Calculated properties

When TaPtGe (Pnma, No. 62) is calculated with PBEsol, the theoretical band-gap energy is 0.0 eV.